Calculated properties

| Crystal | System | Theory | Remark | Base-10 logarithm of the reaction probability per incident gas molecule at 300 °C, if not blocked by the layer |
|---|---|---|---|---|
| H abstraction from HCHO* forming HCO* and H* on Ru(0001) functionalized with 2.5 acac per nm² | 1.59 nm² cell, acac: acetylacetonate | harmonic transition-state theory on r2SCAN+rVV10//rev-vdW-DF2 | the same calculation in rev-vdW-DF2 missed its lab check on clean surfaces' barriers; any barrier to entering the layer is left out | 0.0 |
| CH3OH* → CH2OH* + H* on EtCp-precovered Mo(110) (2.3 EtCp/nm²) | surface cell area 1.75 nm² | harmonic transition-state theory on r2SCAN+rVV10//rev-vdW-DF2 | the same calculation in rev-vdW-DF2 missed its lab check on clean surfaces' barriers; any barrier to entering the layer is left out | -5.3 |